Within r2SCAN meta-GGA, orthorhombic SrCuGe (Imm2) is found to have an absorption of a small sphere in water (400 to 700 nm) of 15 μm²/μm³ and an absorption of a small sphere in water (700 to 1350 nm) of 4.8 μm²/μm³.

Within r2SCAN meta-GGA, monoclinic Ba4Bi3SbO12 (C2/m) is found to have an electron mass (at 2° from a) of 0.33 m_e, an electron mass (at 2° from the normal to the ab plane) of 0.62 m_e and an electron mass (along b) of 0.66 m_e.

C11H17FN8O3 (P-1) was studied in r2SCAN+rVV10, where its mean Bader basin volume (C) equals 7.1 Å³, its mean Bader basin volume (H) equals 4.5 Å³, its mean Bader basin volume (O) equals 16.8 Å³, its mean Bader basin volume (N) equals 14.7 Å³ and its mean Bader basin volume (F) equals 14.2 Å³.

Within r2SCAN + SOC, orthorhombic Y2CoGa (Amm2) is found to have an orbital moments (spins along c, Co) of 0.083 μB and an orbital moments (spins along b, Co) of 0.080 μB.

Within r2SCAN meta-GGA, PtSi2 (Fm-3m) is found to have a states at Fermi level with spin-orbit coupling of 0.21 per eV per atom and a cohesive energy with spin-orbit coupling of 5.25 eV/atom.

monoclinic MnAu6Sn (C2/m) was studied in r2SCAN meta-GGA, where its elastic constant (C44) equals 31.2 GPa, its elastic constant (C55) equals 19.9 GPa, its elastic constant (C66) equals 30.5 GPa, its elastic constant (C15) equals -5.5 GPa, its elastic constant (C25) equals -1.8 GPa and its elastic constant (C35) equals 2.2 GPa.

Within r2SCAN meta-GGA, La2ScAl2 (P4/mbm) is found to have a unscreened plasma energy of free electrons of 2.54 eV, a least unscreened plasma energy over polarisations of 2.46 eV, a lowest plasmon of 12.03 eV, a plasmonic quality −ε1/ε2 at 633 nm of 0.04, a sunlight absorbed by an opaque piece of 41 % and a daylight through a 10 nm film of 29 %.

orthorhombic Ta3Rh4In (Pmma) was studied in r2SCAN meta-GGA, where its reflectance (450 nm) equals 51 %, its reflectance (550 nm) equals 54 %, its reflectance (633 nm) equals 57 % and its reflectance (650 nm) equals 57 %.

Within r2SCAN meta-GGA, trigonal AgMnSe2 (P-3m1) is found to have a plasma frequency of 2.87 eV, a rms Fermi velocity of 4.29 ×10⁵ m/s, a resistivity times mean free path of 29.5 ×10⁻¹⁶ Ω m², a lowest plasma frequency of 2.48 eV, a highest plasma frequency of 3.53 eV and a resistivity times mean free path along best axis of 19.7 ×10⁻¹⁶ Ω m².

Within r2SCAN+rVV10, triclinic KSnS3 (P-1) is found to have a mean Bader basin volume (K) of 22.0 Å³, a mean Bader basin volume (Sn) of 16.3 Å³ and a mean Bader basin volume (S) of 31.0 Å³.

Within r2SCAN meta-GGA, monoclinic CuAg5Ga4 (C2/m) is found to have a states at the Fermi level of 0.27 per eV per atom.

Within r2SCAN meta-GGA, triclinic NaAg2RhF8 (P-1) is found to have an energy above hull of 32 meV/atom, a cohesive energy of 3.38 eV/atom and a density of 4.67 g/cm³.

Within r2SCAN meta-GGA, monoclinic PdAg5Au6 (C2/m) is found to have a mean Bader basin volume (Pd) of 16.5 Å³, a mean Bader basin volume (Ag) of 15.9 Å³ and a mean Bader basin volume (Au) of 18.3 Å³.

Within r2SCAN meta-GGA, trigonal AgCdAlF6 (P-31c) is found to have a hole mass (in the ab plane) of 8.4 m_e and a hole mass (along c) of 6.4 m_e.

Within r2SCAN meta-GGA, cubic ZrPtZnIn (F-43m) is found to have a mean Bader charge (Zr) of 1.58 e, a mean Bader charge (Pt) of -1.66 e, a mean Bader charge (Zn) of -0.25 e and a mean Bader charge (In) of 0.32 e.

MgAg3 (P63/mmc) was studied in r2SCAN meta-GGA, where its mean Bader charge (Mg) equals 1.58 e and its mean Bader charge (Ag) equals -0.53 e.